Q: What does LDA give for SO2 (I41/amd)?
A: The structural energy difference relative to the Aea2 form is 864.2 meV/atom.